First-principles data

We ran rev-vdW-DF2 on Mo(PhEt)2 adsorbed on Mo(110) precovered with 9.1 CO per nm² (1.75 nm² cell, PhEt: ethylbenzene) (remark: this method missed its lab check on clean surfaces; includes a transfer of charge that depends on the cell, and is probably overstated) and found that its adsorption energy (negative if bound) is -2.04 eV.
When SiH₃(NiPr₂) on Si(111) terminated by one Cl atom per surface Si atom (molecular adsorbate, areal density 0.87 nm⁻²) is calculated with r2SCAN+rVV10 (remark: not checked against measurements; the gap nearly closes, so it's sensitive to the cell and method), the adsorption energy (negative if bound) is -0.43 eV.
When Al(N(CH3)2)2(Me-amd) adsorbed on Al/Ru-terminated RuAl(110) (Me-amd: N,N'-dimethylacetamidinate) is calculated with RPBE//rev-vdW-DF2 (remark: the same calculation in rev-vdW-DF2 missed its lab check), the adsorption energy (negative if bound) is 0.11 eV and the formation energy (against Al(s), CH4(g), NH3(g) and H2(g)) is 8.83 eV.
When cyclo[C(CHCH3)CHCHCHCH] adsorbed on Ni-terminated δ-Ni2Si(100) (axes b < a < c) precovered with 15.3 Si per nm² (1.05 nm² cell) is calculated with optB88-vdW//rev-vdW-DF2 (remark: the same calculation in rev-vdW-DF2 missed its lab check on clean surfaces), the adsorption energy (negative if bound) is -2.01 eV and the change in adsorption energy from the clean surface (positive if weaker) is 0.56 eV.
We ran optB88-vdW//rev-vdW-DF2 on atomic iodine adsorbed on iridium (111) with iodine preadsorbed at 5.8 atoms/nm² (supercell area of 1.03 nm²) (remark: the same calculation in rev-vdW-DF2 missed its lab check on clean surfaces) and found that its adsorption energy (negative if bound) is -2.36 eV and its change in adsorption energy from the clean surface (positive if weaker) is 0.66 eV.
We ran RPBE//rev-vdW-DF2 on HCHO on Si/Ti-terminated Ti₅Si₃(0001) (remark: the same calculation in rev-vdW-DF2 missed its lab check; the program warned about an electronic state) and found that its adsorption energy (negative if bound) is -2.25 eV and its formation energy (against CH4(g), H2O(g) and H2(g)) is 0.12 eV.
We ran optB88-vdW//rev-vdW-DF2 on N(CH₃)₂-precovered (2.7 nm⁻²), Si-terminated CoSi₂(111) with adsorbed Co(CO)₄ (supercell area of 1.12 nm²) (remark: the same calculation in rev-vdW-DF2 missed its lab check on clean surfaces) and found that its adsorption energy (negative if bound) is -2.04 eV and its change in adsorption energy from the clean surface (positive if weaker) is -0.23 eV.
We ran r2SCAN+rVV10//rev-vdW-DF2 on Al(CH₃CH(CH₂)CH₃)2I adsorbed at the Al termination of D0₂₃ ZrAl₃(110) (remark: the same calculation in rev-vdW-DF2 missed its lab check; some starts fell apart, so it may be short-lived) and found that its adsorption energy (negative if bound) is -1.76 eV and its formation energy (against Al(s), CH4(g), HI(g) and H2(g)) is 2.95 eV.
When graphite(0001) with adsorbed HBr (molecular adsorbate, areal density 0.77 nm⁻²) is calculated with RPBE-D3//r2SCAN+rVV10 (remark: not checked against measurements), the adsorption energy (negative if bound) is -0.21 eV.
We ran rev-vdW-DF2 on (CH₃)₂NNH₂(ads) on CH₃-precovered Ru(0001) with a CH₃ areal density of 5.9 × 10^14 cm⁻² (supercell area of 1.02 nm²) (remark: this method missed its lab check on clean surfaces) and found that its adsorption energy (negative if bound) is -0.92 eV and its change in adsorption energy from the clean surface (positive if weaker) is 0.88 eV.
We ran r2SCAN+rVV10 on CHF₃ on clean GaN(101̄0) (molecular adsorbate, areal density 1.01 nm⁻²) (remark: not checked against measurements) and found that its adsorption energy (negative if bound) is -0.59 eV.
We ran rev-vdW-DF2 on the POF₃/Rh(100) adsorption system (remark: this method missed its lab check) and found that its adsorption energy (negative if bound) is -0.82 eV and its formation energy (against H2O(g), PH3(g), HF(g) and H2(g)) is -2.57 eV.